Relaxed structures from a DFT study of interstitial Si near the interface of HfO2/SiO2 on Si(001)

They can include metastable forms and reference structures, such as a clean host or a free molecule. Learned potentials proposed many of the starting structures, and made any amorphous part.

A periodic cell (H4Hf33O130Si123), relaxed in r2SCAN:
290
Lattice="10.8885 0 0 0 10.8885 0 1.0762 -0.3654 37.9438" pbc="T T T"
O 2.864 2.722 0.128
O 8.322 8.104 0.19
Si 4.041 3.849 0.273
Si 9.47 9.255 0.261
Si 1.604 1.724 0.411
Si 2.007 7.026 0.366
Si 4.105 9.365 0.383
Si 7.524 1.788 0.546
Si 7.211 6.956 0.488
Si 9.195 3.569 0.581
Si 0.251 8.133 1.527
Si 2.839 0.036 1.584
Si 5.686 2.772 1.625
Si 8.493 0.013 1.698
Si 3.04 5.452 1.71
Si 5.638 8.186 1.717
Si 0.111 2.759 1.837
Si 8.324 5.372 1.778
Si 4.281 1.367 2.944
Si 9.794 6.784 2.977
Si 1.54 9.522 2.971
Si 7.038 9.565 3.02
Si 6.936 4.094 3.131
Si 1.569 4.151 3.053
Si 4.352 6.798 3.108
Si 9.792 1.289 3.172
Si 2.938 2.727 4.346
Si 8.409 8.159 4.339
Si 5.635 0.021 4.354
Si 8.356 2.701 4.412
Si 0.222 5.484 4.418
Si 2.92 8.184 4.359
Si 5.657 5.458 4.505
Si 0.267 10.829 4.463
Si 6.987 1.36 5.747
Si 9.738 4.086 5.744
Si 4.29 9.538 5.732
Si 1.614 1.363 5.757
Si 4.261 4.072 5.768
Si 1.575 6.844 5.753
Si 7.065 6.829 5.774
Si 9.742 9.493 5.761
Si 2.956 0.01 7.129
Si 8.369 -0.003 7.072
Si 0.219 2.722 7.093
Si 5.644 2.722 7.107
Si 8.4 5.445 7.132
Si 2.92 5.468 7.093
Si 0.211 8.158 7.131
Si 5.666 8.184 7.1
Si 9.721 1.359 8.436
Si 1.57 4.111 8.442
Si 4.319 1.371 8.49
Si 7.004 4.079 8.464
Si 4.296 6.806 8.454
Si 9.749 6.806 8.502
Si 1.574 9.524 8.471
Si 7.031 9.548 8.453
Si 5.694 0.006 9.828
Si 11.06 -0.017 9.792
Si 8.353 2.702 9.814
Si 2.959 2.785 9.789
Si 5.649 5.445 9.821
Si 11.115 5.44 9.834
Si 2.952 8.17 9.827
Si 8.368 8.188 9.825
Si 1.572 1.385 11.03
Si 9.705 4.086 11.138
Si 7.021 1.347 11.235
Si 4.312 4.106 11.228
Si 1.591 6.805 11.189
Si 6.982 6.838 11.163
Si 4.358 9.518 11.171
Si 9.704 9.541 11.219
Si 2.977 0.087 12.356
Si 11.079 2.667 12.391
Si 8.362 5.498 12.474
Si 11.106 8.174 12.524
Si 8.319 -0.043 12.648
Si 5.666 2.719 12.594
Si 2.973 5.504 12.589
Si 5.668 8.155 12.621
Si 1.54 4.037 13.705
Si 1.673 9.599 13.68
Si 4.274 1.315 13.898
Si 9.776 1.338 13.853
Si 7.028 4.155 13.872
Si 9.715 6.838 13.88
Si 4.251 6.882 14.074
Si 6.987 9.482 14.117
Si 8.723 3.038 15.04
Si 10.939 5.223 15.014
Si 0.52 0.162 15.072
Si 2.604 2.478 15.061
Si 3.268 8.781 15.188
Si 5.087 10.403 15.205
Si 5.886 5.683 15.281
Si 8.202 7.845 15.418
O 1.542 1.339 15.567
O 9.839 4.118 15.591
O 7.037 6.746 15.738
H 0.812 5.88 16.099
O 8.039 2.332 16.33
O 3.042 3.211 16.44
O 11.097 10.186 16.433
H 5.36 -0.056 16.607
O 2.468 8.705 16.65
O 5.305 5.091 16.682
O 8.849 8.127 16.907
Si 1.195 9.361 17.442
Si 7.943 2.606 17.908
O 9.916 5.915 17.915
Si 2.508 3.398 17.957
O 1.051 4.145 17.956
Si 9.734 7.507 18.124
O 11.195 8.194 18.115
O 6.472 3.267 18.187
Si 5.356 4.463 18.161
O 9.253 3.446 18.382
O 7.928 1.157 18.608
O 3.811 4.153 18.611
Si 10.467 4.53 18.57
O 1.754 10.325 18.604
O 2.274 1.989 18.68
O 5.974 5.488 19.261
Si 1.658 0.765 19.516
O 9.017 7.758 19.581
O 6.62 10.02 19.819
O 10.977 1.106 19.864
Si 7.301 0.629 20.018
O 10.705 4.747 20.143
Si 5.223 1.745 20.427
Si 6.441 5.216 20.793
O 2.439 0.565 20.903
O 8.615 0.499 21.006
O 7.879 4.563 21.088
Si 10.105 1.082 21.213
Si 9.301 8.034 21.159
Hf 6.101 8.79 21.249
O 10.468 9.037 21.432
O 5.329 4.216 21.485
O 6.406 6.697 21.457
O 3.393 5.899 21.699
Hf 9.794 4.562 21.834
O 4.201 8.414 21.932
O 4.966 1.467 22.04
O 10.024 2.536 22.004
O 7.965 8.568 21.983
O 9.438 6.651 22.059
O 1.617 7.813 22.138
O 2.915 3.288 22.313
Si 3.97 4.508 22.311
Si 3.081 7.322 22.393
O 10.818 0.326 22.455
O 5.869 10.15 22.62
Hf 3.004 1.137 22.709
Hf 0.685 9.313 23.105
O 11.346 4.905 23.172
Hf 7.652 6.769 23.308
O 2.549 10.088 23.373
O 1.475 1.942 23.721
Hf 6.343 0.956 23.77
O 6.489 5.239 23.83
O 3.843 4.806 23.938
O 8.874 4.891 23.91
O 8.277 1.934 23.966
O 5.94 7.731 24.043
Hf 4.52 9.333 24.047
Hf 10.362 1.617 24.08
O 5.677 2.823 24.072
O 3.381 7.373 24.069
Hf 1.886 3.905 24.228
O 4.244 0.759 24.461
O 11.449 7.879 24.622
O 10.661 -0.231 24.797
Hf 10.428 6.043 24.779
O 8.764 7.464 24.823
Hf 7.386 3.657 24.868
Hf 5.092 6.12 25.034
O 6.184 10.143 25.037
O 11.001 3.206 25.329
O 1.416 5.58 25.512
O 6.648 1.578 25.861
O 2.766 3.022 25.907
O 3.631 9.049 25.945
Hf 4.705 2.425 25.976
O 5.602 4.28 26.024
Hf 2.138 7.448 25.969
O 6.703 6.385 26.403
O 3.764 6.269 26.555
O 8.607 9.738 26.588
O 9.819 6.037 26.666
O 1.519 0.809 26.826
Hf 8.297 7.595 26.839
Hf 10.488 10.442 26.803
O 7.968 3.741 26.86
Hf 6.782 10.615 26.868
O 9.953 1.491 26.99
O 1.212 9.125 26.954
Hf 0.965 2.747 27.17
Hf 2.977 10.462 27.169
O 4.687 0.684 27.333
O 6.498 8.748 27.669
Hf 6.515 4.863 27.858
O 5.028 3.252 28.113
O 1.864 6.963 28.097
O 10.4 3.909 28.234
O 9.894 7.935 28.172
Hf 8.842 2.512 28.32
O 2.309 3.827 28.31
O 7.352 1.013 28.366
Hf 3.257 5.6 28.475
O 8.005 6.124 28.581
Hf 9.931 5.839 28.808
O 5.182 6.259 28.898
O 10.602 10.384 28.897
Hf 11.62 8.515 29.05
O 2.71 9.681 28.992
Hf 5.66 1.741 29.271
O 0.98 1.875 29.332
O 7.275 3.454 29.412
Hf 5.782 8.195 29.447
O 5.418 10.412 29.718
O 3.734 1.453 29.906
Hf 2.398 2.969 30.192
O 11.074 6.895 30.182
O 9.314 1.942 30.258
O 2.953 5.103 30.383
O 7.387 8.104 30.44
Hf 10.883 0.536 30.597
Hf 3.644 10.331 30.611
O 9.521 4.68 30.77
O 4.399 8.417 30.928
O 11.701 9.357 30.944
O 5.826 2.513 31.238
Hf 7.932 3.251 31.379
O 1.942 0.827 31.626
O 1.055 3.686 31.611
Si 10.579 4.485 31.965
Si 7.705 8.373 31.999
O 3.481 3.352 32.092
O 7.068 4.927 32.085
Hf 11.148 7.841 32.184
O 9.866 0.133 32.287
O 2.387 7.196 32.29
O 9.159 7.811 32.291
O 7.461 9.936 32.305
Si 4.82 2.582 32.523
Hf 2.504 5.17 32.463
O 7.77 1.7 32.599
O 11.24 5.776 32.663
O 3.214 9.814 32.737
O 6.482 7.583 32.826
Si 8.387 0.251 32.913
O 4.257 1.086 32.875
Si 2.733 0.456 33.016
O 4.719 5.917 32.966
Hf 4.054 7.918 33.003
O 9.771 3.555 33.061
Si 6.369 5.916 33.118
O 5.433 3.295 33.852
O 11.203 8.714 33.963
O 1.919 0.754 34.337
O 2.437 5.17 34.427
O 8.229 0.063 34.534
O 7.182 5.799 34.526
Si 9.977 3.418 34.723
O 3.405 7.586 34.851
O 11.501 2.864 35.07
O 8.773 2.499 35.25
O 3.477 2.524 35.329
O 9.64 4.895 35.273
O 9.253 7.448 35.259
Si 5.102 2.788 35.382
Si 10.751 8.118 35.381
O 6.184 1.56 35.538
Si 1.947 1.943 35.451
Si 8.486 6.036 35.479
Si 2.426 6.415 35.456
Si 7.797 1.232 35.557
O 11.809 6.948 35.744
O 5.429 3.808 36.612
O 10.811 9.21 36.612
O 1.855 1.257 36.915
O 2.853 5.845 36.918
O 8.16 0.762 37.05
O 7.869 5.964 36.98
H 5.826 9.565 37.111
H 10.759 3.632 37.198
O 4.098 7.861 37.86

A periodic cell (H4Hf33O130Si123), relaxed in r2SCAN:
290
Lattice="10.8885 0 0 0 10.8885 0 1.0762 -0.3654 37.9438" pbc="T T T"
O 2.871 2.729 0.129
O 8.335 8.111 0.189
Si 4.048 3.857 0.269
Si 9.479 9.266 0.253
Si 1.611 1.73 0.413
Si 2.02 7.04 0.361
Si 4.121 9.377 0.38
Si 7.535 1.8 0.548
Si 7.222 6.966 0.49
Si 9.209 3.582 0.579
Si 0.267 8.151 1.522
Si 2.856 0.048 1.583
Si 5.7 2.788 1.625
Si 8.511 0.026 1.696
Si 3.055 5.467 1.705
Si 5.654 8.201 1.717
Si 0.125 2.775 1.838
Si 8.341 5.386 1.779
Si 4.299 1.381 2.943
Si 9.814 6.8 2.974
Si 1.558 9.535 2.97
Si 7.057 9.58 3.019
Si 6.954 4.108 3.131
Si 1.587 4.165 3.05
Si 4.37 6.811 3.105
Si 9.811 1.302 3.172
Si 2.96 2.744 4.344
Si 8.432 8.176 4.338
Si 5.658 0.038 4.353
Si 8.377 2.716 4.411
Si 0.245 5.502 4.416
Si 2.942 8.199 4.357
Si 0.29 -0.043 4.462
Si 5.679 5.476 4.504
Si 7.011 1.375 5.748
Si 9.763 4.103 5.742
Si 4.315 9.554 5.73
Si 1.639 1.381 5.756
Si 4.284 4.09 5.767
Si 7.09 6.847 5.773
Si 1.6 6.859 5.753
Si 9.766 9.51 5.76
Si 2.985 0.03 7.127
Si 8.397 0.015 7.073
Si 0.247 2.742 7.093
Si 5.671 2.743 7.104
Si 2.948 5.487 7.095
Si 8.428 5.464 7.129
Si 0.239 8.176 7.129
Si 5.694 8.204 7.1
Si 9.751 1.378 8.437
Si 1.599 4.131 8.444
Si 4.351 1.391 8.487
Si 7.033 4.098 8.461
Si 4.328 6.825 8.456
Si 9.78 6.825 8.499
Si 1.604 9.543 8.467
Si 7.062 9.566 8.456
Si 5.73 0.032 9.828
Si 11.094 0.002 9.791
Si 8.383 2.725 9.812
Si 2.994 2.806 9.787
Si 5.686 5.467 9.822
Si 11.145 5.463 9.836
Si 2.987 8.196 9.824
Si 8.403 8.206 9.828
Si 1.608 1.403 11.025
Si 9.731 4.11 11.138
Si 7.06 1.37 11.239
Si 4.35 4.125 11.225
Si 1.624 6.834 11.184
Si 7.024 6.854 11.17
Si 4.395 9.546 11.168
Si 9.74 9.56 11.222
Si 3.015 0.115 12.357
Si 11.109 2.685 12.376
Si 8.4 5.516 12.494
Si 11.147 8.2 12.53
Si 5.708 2.744 12.598
Si 3.01 5.531 12.574
Si 5.716 8.188 12.613
Si 8.361 -0.021 12.652
Si 1.569 4.062 13.674
Si 1.714 9.628 13.686
Si 4.316 1.34 13.9
Si 9.827 1.355 13.853
Si 7.067 4.169 13.898
Si 9.768 6.858 13.894
Si 4.295 6.914 14.046
Si 7.036 9.505 14.126
Si 2.644 2.527 15.035
Si 10.986 5.23 15.021
Si 0.58 0.198 15.089
Si 8.772 3.042 15.052
Si 3.314 8.796 15.176
Si 5.128 10.425 15.206
Si 5.92 5.732 15.268
Si 8.262 7.868 15.436
O 1.594 1.388 15.572
O 9.881 4.132 15.601
O 7.088 6.775 15.733
H 0.871 5.855 16.118
O 8.133 2.301 16.349
O 3.062 3.338 16.378
O 11.175 10.228 16.461
H 5.394 -0.036 16.61
O 2.512 8.689 16.635
O 5.288 5.21 16.672
O 8.907 8.123 16.934
Si 1.271 9.374 17.45
Si 7.963 2.659 17.905
Si 2.59 3.416 17.924
O 1.097 4.074 18.037
O 10.012 5.932 17.966
O 6.514 3.37 18.08
Si 5.386 4.54 18.127
O 11.251 8.234 18.143
Si 9.801 7.525 18.161
O 9.28 3.47 18.404
O 2.569 1.939 18.547
O 3.859 4.2 18.597
Si 10.516 4.525 18.617
O 1.882 10.31 18.608
O 7.859 1.243 18.656
O 5.987 5.539 19.256
Si 1.936 0.789 19.468
O 9.08 7.801 19.614
O 11.311 1.299 19.841
O 6.756 10.065 19.893
Si 7.642 0.522 20.068
O 10.706 4.737 20.195
O 9.087 0.256 20.724
Si 5.337 1.967 20.731
O 2.739 0.565 20.835
Si 6.395 5.242 20.795
Si 10.4 1.084 21.138
O 7.822 4.577 21.108
O 6.931 1.528 21.156
Si 9.266 8.03 21.215
Hf 6.07 8.838 21.275
O 5.25 4.214 21.436
O 6.348 6.71 21.475
O 10.402 9.024 21.619
O 3.325 5.885 21.683
Hf 9.739 4.527 21.852
O 4.187 8.371 21.94
O 10.032 2.469 21.971
O 7.909 8.56 22.015
O 9.378 6.618 22.055
O 2.731 3.31 22.214
Si 3.851 4.465 22.247
O 1.605 7.824 22.158
O 4.843 1.762 22.296
O 11.173 0.381 22.377
Si 3.059 7.301 22.4
O 5.699 10.234 22.584
Hf 2.941 1.123 22.742
O 11.283 4.889 23.186
Hf 0.705 9.304 23.169
Hf 7.601 6.694 23.304
O 2.6 10.073 23.431
Hf 6.33 1.054 23.768
O 1.496 1.954 23.838
O 6.423 5.14 23.788
O 3.833 4.674 23.894
O 8.825 4.887 23.892
Hf 10.36 1.631 24.034
O 8.275 1.937 23.958
O 3.363 7.297 24.072
O 5.911 7.689 24.051
Hf 4.527 9.29 24.057
Hf 1.84 3.915 24.249
O 4.204 0.922 24.53
O 10.596 -0.226 24.741
O 11.424 7.866 24.66
Hf 10.372 6.034 24.787
O 8.714 7.439 24.812
Hf 7.354 3.614 24.903
Hf 5.05 6.045 25.007
O 6.123 10.173 25.011
O 10.919 3.184 25.327
O 1.361 5.567 25.523
O 6.636 1.611 25.834
Hf 4.622 2.386 25.986
O 2.698 3.08 25.956
O 5.576 4.197 25.963
Hf 2.122 7.414 25.991
O 3.606 9.018 25.951
O 6.66 6.335 26.373
O 3.737 6.187 26.538
O 8.579 9.731 26.56
O 9.753 6.002 26.664
O 1.496 0.796 26.804
Hf 8.248 7.582 26.827
Hf 10.46 10.434 26.783
Hf 6.756 10.628 26.837
O 7.92 3.711 26.916
O 1.187 9.116 26.946
O 9.928 1.468 27.019
Hf 0.924 2.736 27.178
Hf 2.951 10.446 27.163
O 4.673 0.671 27.341
O 6.485 8.748 27.648
Hf 6.478 4.845 27.853
O 1.882 6.966 28.102
O 9.864 7.91 28.145
O 4.972 3.307 28.165
O 10.361 3.897 28.242
Hf 8.81 2.491 28.341
O 2.24 3.824 28.346
O 7.305 1.007 28.358
Hf 3.25 5.569 28.49
O 7.948 6.125 28.581
Hf 9.875 5.821 28.808
O 5.156 6.274 28.891
O 10.565 10.36 28.877
Hf 11.588 8.498 29.034
O 2.676 9.682 28.991
O 0.95 1.847 29.332
Hf 5.627 1.754 29.272
O 7.239 3.434 29.436
Hf 5.765 8.204 29.437
O 5.393 10.403 29.72
O 3.707 1.442 29.908
Hf 2.364 2.948 30.203
O 11.039 6.876 30.164
O 9.282 1.917 30.276
O 2.951 5.082 30.4
O 7.367 8.114 30.438
Hf 10.851 0.509 30.59
Hf 3.62 10.319 30.609
O 9.484 4.665 30.774
O 4.377 8.406 30.922
O 11.663 9.337 30.929
O 5.797 2.489 31.252
Hf 7.899 3.231 31.396
O 1.908 0.812 31.628
O 1.024 3.676 31.611
Si 10.547 4.474 31.965
Si 7.681 8.363 32.001
O 3.445 3.328 32.111
O 7.044 4.909 32.1
Hf 11.122 7.825 32.177
O 9.843 0.11 32.29
O 2.362 7.179 32.281
O 9.133 7.793 32.289
O 7.437 9.921 32.328
Si 4.789 2.56 32.532
Hf 2.478 5.153 32.467
O 7.748 1.683 32.619
O 11.212 5.765 32.66
O 3.178 9.795 32.731
O 6.457 7.567 32.821
Si 8.369 0.235 32.926
O 4.228 1.062 32.879
Si 2.701 0.437 33.017
O 4.696 5.902 32.978
Hf 4.031 7.903 32.99
O 9.749 3.544 33.068
Si 6.346 5.904 33.128
O 5.415 3.274 33.855
O 11.188 8.7 33.953
O 1.899 0.743 34.345
O 2.412 5.166 34.433
O 7.166 5.799 34.535
O 8.225 0.053 34.55
Si 9.962 3.412 34.728
O 3.383 7.587 34.843
O 11.486 2.855 35.075
O 3.465 2.514 35.334
O 8.759 2.497 35.261
O 9.626 4.891 35.275
O 9.24 7.446 35.26
Si 5.09 2.776 35.387
Si 10.739 8.116 35.378
Si 1.933 1.935 35.455
Si 8.474 6.034 35.482
Si 2.412 6.417 35.455
Si 7.787 1.226 35.568
O 6.173 1.55 35.551
O 11.795 6.947 35.753
O 5.425 3.808 36.605
O 10.806 9.217 36.601
O 1.851 1.255 36.924
O 2.853 5.857 36.918
O 7.868 5.969 36.988
O 8.157 0.763 37.062
H 5.842 9.578 37.109
H 10.775 3.649 37.199
O 4.117 7.871 37.854

A periodic cell (H4Hf33O130Si123, charge +2), relaxed in HSE06:
290
Lattice="10.8885 0 0 0 10.8885 0 1.0762 -0.3654 37.9438" pbc="T T T"
O 2.876 2.706 0.109
O 8.341 8.089 0.155
Si 4.046 3.833 0.293
Si 9.468 9.257 0.258
Si 1.623 1.706 0.415
Si 2.017 7.052 0.392
Si 4.119 9.374 0.417
Si 7.215 6.964 0.482
Si 7.519 1.781 0.59
Si 9.186 3.552 0.614
Si 0.251 8.145 1.542
Si 2.848 0.035 1.615
Si 8.493 -0.003 1.715
Si 5.682 2.765 1.66
Si 3.04 5.448 1.712
Si 5.65 8.18 1.734
Si 0.122 2.744 1.836
Si 8.319 5.374 1.781
Si 4.284 1.362 2.977
Si 9.795 6.78 2.985
Si 1.544 9.521 2.996
Si 7.047 9.553 3.044
Si 1.573 4.141 3.058
Si 6.942 4.094 3.149
Si 4.362 6.785 3.118
Si 9.805 1.276 3.179
Si 5.645 0.011 4.375
Si 2.941 2.725 4.366
Si 8.368 2.692 4.418
Si 0.227 5.475 4.423
Si 8.419 8.149 4.359
Si 2.93 8.173 4.371
Si 5.662 5.451 4.527
Si 0.273 10.824 4.487
Si 4.301 9.527 5.749
Si 7 1.35 5.763
Si 1.623 1.359 5.778
Si 4.266 4.064 5.788
Si 9.749 4.076 5.756
Si 1.584 6.829 5.763
Si 7.075 6.821 5.793
Si 9.751 9.482 5.781
Si 2.969 0.003 7.144
Si 8.378 -0.017 7.093
Si 0.23 2.716 7.113
Si 5.653 2.711 7.119
Si 8.411 5.433 7.146
Si 2.927 5.458 7.114
Si 0.223 8.143 7.144
Si 5.678 8.176 7.12
Si 9.734 1.346 8.451
Si 4.335 1.359 8.509
Si 1.581 4.101 8.469
Si 7.013 4.067 8.474
Si 4.309 6.796 8.471
Si 9.763 6.793 8.519
Si 1.589 9.512 8.478
Si 7.045 9.533 8.483
Si 11.075 -0.037 9.801
Si 8.361 2.69 9.82
Si 2.975 2.772 9.811
Si 5.664 5.433 9.835
Si 2.97 8.167 9.838
Si 5.71 -0.002 9.854
Si 11.125 5.433 9.861
Si 8.384 8.165 9.855
Si 1.586 1.36 11.039
Si 9.702 4.072 11.15
Si 4.332 4.098 11.247
Si 1.609 6.811 11.202
Si 6.998 6.808 11.196
Si 4.374 9.506 11.193
Si 9.728 9.522 11.24
Si 7.046 1.339 11.258
Si 2.988 0.069 12.378
Si 11.076 2.64 12.377
Si 8.366 5.457 12.522
Si 5.694 2.715 12.613
Si 2.993 5.512 12.593
Si 5.692 8.144 12.642
Si 11.131 8.165 12.557
Si 8.349 -0.06 12.665
Si 1.533 4.032 13.651
Si 1.696 9.591 13.733
Si 4.303 1.305 13.895
Si 9.81 1.314 13.875
Si 9.745 6.803 13.898
Si 7.045 4.112 13.955
Si 4.273 6.879 14.095
Si 7.028 9.464 14.133
Si 2.632 2.515 14.994
Si 10.945 5.163 15.023
Si 0.581 0.192 15.117
Si 8.749 2.966 15.11
Si 3.318 8.789 15.216
Si 5.129 10.403 15.205
Si 5.909 5.698 15.313
Si 8.252 7.819 15.435
O 1.589 1.395 15.583
O 9.853 4.07 15.64
O 7.07 6.748 15.768
H 0.829 5.778 16.129
O 3.051 3.381 16.324
O 8.162 2.194 16.434
O 11.197 10.27 16.537
H 5.396 -0.057 16.611
O 2.557 8.762 16.722
O 5.324 5.195 16.761
O 8.927 8.042 16.944
Si 1.27 9.382 17.494
Si 2.598 3.395 17.857
Si 7.962 2.589 17.97
O 6.486 3.25 18.116
O 1.112 4.015 18.092
O 10.079 5.886 18.064
Si 5.399 4.446 18.163
Si 9.835 7.476 18.154
O 11.267 8.212 18.159
O 2.59 1.87 18.404
O 9.257 3.452 18.436
O 3.869 4.085 18.622
Si 10.525 4.447 18.651
O 1.784 10.287 18.765
O 7.887 1.268 18.88
Si 1.92 0.849 19.413
O 5.989 5.359 19.379
O 9.116 7.737 19.629
O 11.442 1.496 19.994
O 6.937 9.98 19.975
Si 7.796 0.456 20.244
O 10.692 4.549 20.26
O 2.968 0.772 20.727
Si 4.603 1.326 20.681
O 9.325 0.192 20.755
Si 6.374 5.025 20.908
Si 9.299 7.876 21.218
Hf 6.16 8.628 21.152
Si 10.574 1.047 21.283
O 7.803 4.384 21.278
O 7.159 1.253 21.506
O 6.363 6.536 21.538
O 5.215 4.037 21.567
O 3.298 5.745 21.744
O 10.347 8.914 21.736
Hf 9.747 4.36 21.902
O 4.261 8.25 21.893
O 9.391 6.456 22.041
O 7.927 8.366 22.019
O 1.66 7.769 22.102
O 0.763 0.229 22.207
O 10.077 2.289 22.254
O 4.64 1.278 22.371
O 2.746 3.171 22.416
Si 3.849 4.354 22.355
Si 3.096 7.214 22.359
O 5.915 9.953 22.58
Hf 2.629 1.012 23.006
O 11.256 4.861 23.25
Hf 0.729 9.19 23.157
Hf 6.486 0.921 23.329
Hf 7.65 6.61 23.313
O 2.693 9.907 23.439
O 6.376 5.112 23.783
O 1.232 2.004 23.993
O 3.82 4.622 23.995
O 8.808 4.838 23.998
O 3.426 7.247 24.033
Hf 4.614 9.157 23.984
O 8.187 1.942 24.202
O 6.004 7.664 24.18
Hf 1.788 3.935 24.321
Hf 10.198 1.713 24.558
O 5.763 2.358 24.563
O 11.448 7.785 24.643
O 10.548 10.621 24.682
O 8.792 7.363 24.822
Hf 7.297 3.703 24.929
Hf 10.408 5.954 24.895
O 3.463 0.919 24.997
O 5.986 10.507 24.962
Hf 5.051 6.028 25.053
O 10.868 3.44 25.53
O 1.439 5.614 25.547
O 3.751 9 25.9
Hf 2.195 7.466 25.956
Hf 4.425 2.477 26.106
O 2.608 3.198 26.094
O 5.511 4.241 26.061
O 6.782 6.202 26.326
O 8.338 9.749 26.384
O 3.78 6.239 26.576
O 9.712 1.407 26.692
O 1.266 9.225 26.724
Hf 10.314 10.269 26.73
Hf 2.87 10.629 26.738
O 1.263 0.885 26.8
O 9.824 6.032 26.813
Hf 8.273 7.577 26.789
O 7.838 3.594 26.853
Hf 6.515 10.401 26.872
O 4.669 0.776 27.29
Hf 0.911 2.795 27.317
O 6.413 8.572 27.58
O 9.956 8.356 27.723
Hf 6.47 4.839 27.895
O 7.182 0.996 28.058
O 1.963 7.121 28.066
O 4.934 3.289 28.186
Hf 8.753 2.337 28.262
O 10.226 3.788 28.266
O 2.176 3.949 28.422
Hf 3.233 5.662 28.526
O 7.97 6.174 28.592
O 2.64 9.875 28.742
O 10.573 10.508 28.805
Hf 9.837 5.688 28.875
O 5.189 6.228 28.9
Hf 11.64 8.627 28.887
Hf 5.606 1.711 29.261
O 0.958 1.947 29.36
O 7.273 3.38 29.36
Hf 5.74 8.189 29.455
O 5.361 10.382 29.547
O 3.726 1.475 29.896
O 10.926 7.011 29.928
O 9.219 1.831 30.181
Hf 2.407 3.01 30.263
O 2.96 5.147 30.414
O 7.378 8.234 30.382
Hf 3.501 10.321 30.435
Hf 10.879 0.546 30.566
O 9.554 4.616 30.781
O 4.288 8.425 30.8
O 0.896 9.389 30.807
O 5.849 2.468 31.232
Hf 7.919 3.224 31.381
O 1.95 0.868 31.574
O 1.088 3.701 31.677
Si 10.6 4.489 32.011
O 7.042 4.912 32.036
Si 7.723 8.409 31.954
O 3.54 3.394 32.07
Hf 11.168 7.909 32.147
O 9.887 0.103 32.245
O 9.182 7.837 32.169
O 2.386 7.237 32.273
O 7.48 9.951 32.33
Si 4.85 2.586 32.537
Hf 2.556 5.213 32.502
O 11.248 5.852 32.547
O 7.836 1.701 32.593
O 3.204 9.845 32.625
O 6.494 7.583 32.723
Si 8.43 0.248 32.934
O 4.265 1.111 32.876
O 4.72 5.964 32.938
Si 2.754 0.482 32.969
Hf 4.044 7.975 32.992
O 9.796 3.587 33.099
Si 6.377 5.926 33.082
O 5.46 3.304 33.852
O 11.163 8.737 33.907
O 1.931 0.775 34.282
O 2.433 5.229 34.432
O 8.29 0.081 34.543
O 7.21 5.83 34.466
Si 10.006 3.429 34.779
O 3.414 7.631 34.806
O 11.532 2.867 35.077
O 9.254 7.462 35.198
O 3.501 2.518 35.296
O 8.797 2.503 35.254
O 9.646 4.915 35.281
Si 1.976 1.927 35.449
Si 5.126 2.776 35.394
Si 10.732 8.156 35.362
O 6.216 1.552 35.498
Si 8.489 6.059 35.472
Si 2.433 6.475 35.467
Si 7.827 1.238 35.583
O 11.817 7.009 35.681
O 5.452 3.782 36.621
O 10.793 9.227 36.592
O 1.9 1.221 36.891
O 2.85 5.913 36.913
O 7.855 6.005 36.952
O 8.166 0.779 37.07
H 5.837 9.578 37.143
H 10.712 3.584 37.206
O 4.11 7.879 37.876
